Calculated properties

Compound, Symmetry, Case, Functional, Remark, Result
MgAl2O4 spinel, Fd-3m, "Bi substituting for Mg, 1 in 8", PBEsol, -, total magnetization of the cell 0.926 μ_B; maximum local spin moment 0.107 μ_B
CdBiS2Cl, C2/m, "neutral Bi-on-Cd antisite (next to 6 S), 30-atom cell", HSE06, doubtful, total magnetization of the cell 1 μ_B
Cu2ZnGeTe4, No. 121, "substitutional vanadium on the Ge site, substitution level 1/5", r2SCAN, "doubtful: the moment doesn't fit the electron count, so bands are partly filled on this k-mesh", total magnetization of the cell 1.75 μ_B; maximum local spin moment 2.095 μ_B
Cd2HgS2Te, No. 119, "P_Te defect, substitution level 1/5", HSE06, doubtful, total magnetization of the cell 1 μ_B
trirutile NiTa2O6, -, "Ag_Ta defect, dopant: Ag, 25%", r2SCAN, -, total magnetization of the cell 2 μ_B; maximum local spin moment 0.958 μ_B
Ti3Cu2Al, No. 123, "Co_Cu defect, substitution level 1/8", PBEsol, doubtful, total magnetization of the cell 0.655 μ_B
ordered Ga0.25Al0.75As, No. 160, "Pb_Al defect (site 4 of 6), substitution level 1/18", PBEsol, doubtful, total magnetization of the cell 0.248 μ_B; maximum local spin moment 0.029 μ_B
Ca2OsInO6, No. 14, "neutral V_O defect (next to 1 Os), supercell of 40 atoms", r2SCAN, not the ground state, total magnetization of the cell 12 μ_B; maximum local spin moment 1.621 μ_B
Cd5ZnSTe5, No. 156, "neutral V_Cd defect (site 4 of 5), supercell of 36 atoms", GAM, "doubtful: the moment doesn't fit the electron count, so bands are partly filled on this k-mesh", total magnetization of the cell 0.716 μ_B; maximum local spin moment 0.054 μ_B
BaNb2O6, Pbam, "Ge substituting for O (site 3 of 3), 8.33% Ge", HLE17, "doubtful: the moment doesn't fit the electron count, so bands are partly filled on this k-mesh", total magnetization of the cell 1.17 μ_B; maximum local spin moment 0.251 μ_B
Rb2Mn3O4, No. 2, "Fe_Mn defect (site 2 of 2), substitution level 1/12", PBEsol, "not the ground state; doubtful: the moment doesn't fit the electron count, so bands are partly filled on this k-mesh", total magnetization of the cell 58.88 μ_B; maximum local spin moment 4.023 μ_B
post-titanite CaGe2O5, -, "Ga_Ge defect (5-fold site), substitution level 1/8", MVS, -, total magnetization of the cell 0.998 μ_B; maximum local spin moment 0.200 μ_B
two-layer pseudowollastonite (CaSiO3), C2/c, "B substituting for Si (site 1 of 2), 1 in 6", r2SCAN, -, total magnetization of the cell 1 μ_B; maximum local spin moment 0.361 μ_B
CdBr2, -, "Tl_Cd defect in a sheet, substitution level 1/12", r2SCAN+rVV10, -, total magnetization of the cell 1 μ_B; maximum local spin moment 0.303 μ_B
Ag2CuPO4, No. 1, "neutral V_Ag defect (5-fold site), supercell of 32 atoms", TM, -, total magnetization of the cell 1.001 μ_B; maximum local spin moment 0.341 μ_B
delafossite CuGaO2, -, "Ru_Ga defect, dopant: Ru, 25%", LDA+U, -, total magnetization of the cell 1 μ_B; maximum local spin moment 0.776 μ_B